When the (100) surface plane of TeO₂ (tellurium(IV) oxide) (Fdd2) (slab thickness = 9.7 Å) is calculated with PBEsol, the ionization potential is 6.29 eV.
When a (100)-oriented VAlO₃ surface (P2₁/m) (slab thickness = 4.9 Å) is calculated with vdW-DF2 (remark: not the ground state), the ionization potential is 4.84 eV.
We ran r2SCAN+rVV10+SOC on a (110)-oriented InGaAsSb surface (P222₁) (slab thickness = 4.3 Å) and found that its ionization potential is 5.22 eV.
We ran rSCAN on a two-dimensional (2D) nanosheet of CrSiTe₃ (chromium silicon tritelluride) (R3̄) (layer number N = 1) and found that its ionization potential is 5.21 eV.
We ran HSE06+D3(BJ) on a two-dimensional (2D) nanosheet of La₂GeI₂ (P3̄m1) (layer number N = 1) and found that its ionization potential is 5.19 eV.
We ran PBEsol on a (112̄0)-oriented K₂AgAuTe₂ surface (P6̄m2) (slab thickness = 4.7 Å) and found that its ionization potential is 3.97 eV.
We ran HSE06 on the (010) surface of Ga3Al2PAs4 (Cm) (8.0 Å film) and found that its ionization potential is 5.68 eV.
When the (100) surface of Li2AgAsS4 (I-42m) (11.1 Å film) is calculated with PBEsol, the ionization potential is 5.66 eV.
We ran r²SCAN on a (112̄0)-oriented BaCeN₂ surface (P6₃/mmc) (slab thickness = 9.1 Å) and found that its ionization potential is 1.76 eV.
When the (010) surface of NaSO2Br (P21/m) (11.0 Å film) is calculated with PBEsol, the ionization potential is 6.21 eV.
We ran HSE06 on a (112̄0)-oriented RbMnVBr₆ surface (P312) (slab thickness = 10.0 Å) and found that its ionization potential is 7.40 eV.
When a two-dimensional (2D) nanosheet of InClBr₂ (C2) (2-layer slab) is calculated with r²SCAN, the ionization potential is 7.80 eV.
We ran r2SCAN+D3(BJ)-ATM on a (110)-oriented Ca₂Ge₃O₈ surface (C2/m) (slab thickness = 5.1 Å) and found that its ionization potential is 7.25 eV.
We ran HSE06 on a (110)-oriented Cs₂TlRuF₆ surface (Fm3̄m) (slab thickness = 13.0 Å) and found that its ionization potential is 5.11 eV.
We ran PBEsol+D3 on the (100) surface of InAlSb2 (P-4m2) (20.2 Å film) and found that its ionization potential is 4.49 eV.
When a (112̄0)-oriented CsRhSe₂ surface (R3m) (slab thickness = 5.8 Å) is calculated with MS-PBEl, the ionization potential is 2.97 eV.
When a (112̄0)-oriented Mg₄ZnSe₅ surface (R3m) (slab thickness = 6.2 Å) is calculated with r²SCAN, the ionization potential is 6.13 eV.
When a (110)-oriented Cs₅AgBr₄ surface (I4/mmm) (slab thickness = 7.2 Å) is calculated with r²SCAN, the ionization potential is 3.66 eV.
We ran PBEsol on a (001)-oriented CsZnI₃ surface (C2/m) (slab thickness = 12.3 Å) and found that its ionization potential is 5.67 eV.
When a (001) film of ScAlN2 (about 8 Å thick ({100} on the underlying cubic axes), with Ga for the outermost Sc) is calculated with r²SCAN, the ionization potential is 4.93 eV.
We ran r²SCAN on the (110) surface plane of CaSiN₂ (calcium silicon nitride) (I4̄2d) (slab thickness = 7.4 Å) and found that its ionization potential is 4.56 eV.
When a (001)-oriented SnGeO₄ surface (C2/m) (slab thickness = 7.4 Å) is calculated with HSE12, the ionization potential is 9.85 eV.
When the (010) surface of Ga3Al2N2P3 (Cm) (5.3 Å film) is calculated with r²SCAN, the ionization potential is 5.54 eV.
When the (11-20) surface of Ge3Si6C (R3m) (3.7 Å film) is calculated with PBEsol, the ionization potential is 5.13 eV.
When a two-dimensional (2D) nanosheet of MgI₂ (magnesium diiodide) (P3m1) (layer number N = 1) is calculated with HSE06+D3, the ionization potential is 7.08 eV.
We ran HSE06 on a (112̄0)-oriented Sc₆TeO₁₂ surface (R3̄) (slab thickness = 9.2 Å) and found that its ionization potential is 6.21 eV.
We ran PBEsol on a (101)-oriented Cs₂TeI₄ surface (I4/mmm) (slab thickness = 12.9 Å) and found that its ionization potential is 4.95 eV.
We ran LDA on a (001)-oriented CsAuSe₂S surface (C2/c) (slab thickness = 3.5 Å) and found that its ionization potential is 4.93 eV.
When a (110)-oriented K₃Sb₂ surface (C2/c) (slab thickness = 6.4 Å) is calculated with r2SCAN+rVV10, the ionization potential is 1.63 eV.
When a (100)-oriented Ag₂CdSiS₄ surface (I4̄2m) (slab thickness = 5.5 Å) is calculated with PBEsol, the ionization potential is 5.95 eV.
When a two-dimensional (2D) nanosheet of Ag₂HfCl₆ (P3̄1m) (layer number N = 1) is calculated with mTASK, the ionization potential is 6.99 eV.
When a (001)-oriented BeTlBr₃ surface (C2/m) (slab thickness = 5.4 Å) is calculated with r²SCAN, the ionization potential is 6.92 eV.